| Crystal | Symmetry | Case | Theory | Remark | Result |
|---|---|---|---|---|---|
| monoclinic Sr2ZrTiO6 | C2/m, #12 | neutral point defect Ti_Sr, 30-atom cell | r2SCAN | - | net spin moment of the cell 2 μB; largest spin moment on one atom 0.793 μB |
| Mn4CuS8 | F-43m | (001) surface, 13.8 Å film | HSEsol | not the ground state | calculated band gap 0.00 eV |